Simulation summary

According to r²SCAN, Ti7Ge (#62) has a density of 4.99 g/cm³, an energy above competing phases of 19 meV/atom, a cohesive energy of 4.82 eV/atom and a states at Fermi level of 0.79 per eV per atom.

According to r²SCAN+U, Ni2WO5 (P-1) has a density of 6.67 g/cm³ and an energy above competing phases of 103 meV/atom.

According to r²SCAN+rVV10, SrVO3F (#62) has a density of 4.30 g/cm³, an energy above competing phases of -3 meV/atom and a cohesive energy of 5.94 eV/atom.

According to r²SCAN, Mg3Mn2N4 (#62) has a density of 4.22 g/cm³, an energy above competing phases of 70 meV/atom and a cohesive energy of 4.18 eV/atom.

According to r²SCAN, SrLaNbO5 (#33) (NM calculation) has a density of 5.81 g/cm³ and a cohesive energy of 6.63 eV/atom.

At the r²SCAN level, Ba2Ir2S5 (#1) shows a density of 5.53 g/cm³, an energy above competing phases of 125 meV/atom and a cohesive energy of 4.92 eV/atom.

At the r²SCAN+rVV10 level, ZrC2N4 (#29) shows a density of 4.28 g/cm³, an energy above competing phases of 48 meV/atom and a cohesive energy of 6.43 eV/atom.

At the r²SCAN level, NbFe2 (#227) shows a density of 8.29 g/cm³, an energy above competing phases of 8 meV/atom, a cohesive energy of 5.27 eV/atom and a states at Fermi level of 1.07 per eV per atom.

According to r²SCAN, NbMo2GaB4 (#47) has a density of 7.97 g/cm³, a cohesive energy of 6.16 eV/atom and a states at Fermi level of 0.28 per eV per atom.

According to r²SCAN, Ca5SiAs2 (#62) (NM calculation) has a density of 2.86 g/cm³ and a cohesive energy of 3.64 eV/atom.

According to r²SCAN, LiMnNiGe (#216) has a density of 6.53 g/cm³, an energy above competing phases of 9 meV/atom, a cohesive energy of 3.68 eV/atom and a states at Fermi level of 0.17 per eV per atom.

At the r²SCAN level, K2Ca2NClF2 (#166) shows a density of 2.71 g/cm³, an energy above competing phases of 76 meV/atom and a cohesive energy of 4.06 eV/atom.

According to r²SCAN, Cu2CdSiSeS3 (Cm) has a density of 4.63 g/cm³, an energy above competing phases of 14 meV/atom and a cohesive energy of 3.71 eV/atom.

According to r²SCAN, TiCrB4 (Pbam) has a density of 4.71 g/cm³, an energy above competing phases of 142 meV/atom, a cohesive energy of 6.06 eV/atom and a states at Fermi level of 0.40 per eV per atom.

At the r²SCAN level, BaCo2NbN3 (#129) shows a density of 6.56 g/cm³, an energy above competing phases of 189 meV/atom, a cohesive energy of 5.18 eV/atom and a states at Fermi level of 0.49 per eV per atom.

At the r²SCAN+rVV10 level, ScSn2Bi3 (#164) shows a density of 8.40 g/cm³, a cohesive energy of 3.23 eV/atom and a states at Fermi level of 0.744 per eV per atom.